- thallium strontium oxide Tl₁₀Sr₁₂O₁₇ (C2/m): hybrid DFT (HSE06) formation enthalpy -1.89 eV/atom
- lithium yttrium nitride Li₃YN₂ (Ia3̄), (111) facet: DFT (r2SCAN) VBM depth below vacuum 2.44 eV
- lead manganese oxide Pb₂MnO₆ (P4₂/mnm): r2SCAN+U modulus of rigidity 65 GPa, E-modulus 174 GPa
- Rh-Ir-Cu compound RhIrCu₂ (P4mm), (001) facet, slab: large: the study of adsorption in BEEF-vdW (on RPBE's structures) BEEF-vdW error estimate for E_ads(O) 0.26 eV, σ(E_ads) of CO from the BEEF-vdW ensemble 0.14 eV, BEEF-vdW ensemble uncertainty in the adsorption energy difference between O and CO 0.18 eV
- Ba-La-Pt compound BaLaPt₄ (F4̄3m), face: (1 0 0): DFT (r2SCAN) area fraction of {100} facets in the Wulff shape 42 %
- Mg7Ga8SnSe12S8 (P-1): HSE06+D3 formation enthalpy -1.06 eV/atom
- beta-InSe (P63/mmc), start: HSE06, carriers: holes: G0W0 from HSE06 G0W0 hole effective mass along the lightest direction 0.12 mₑ, one-shot GW effective mass of holes in the heaviest direction 1.44 mₑ, assured DOS mass md* for holes from G₀W₀ 0.60 mₑ, Nv*K* (holes, G_0W_0) 2.6, assured hole complexity factor (G0W0) 2.6
- Fe-Rh-Pd compound Fe₂Rh₃Pd (P4/mmm): DFT (r2SCAN) modulus of rigidity 106 GPa, E-modulus 274 GPa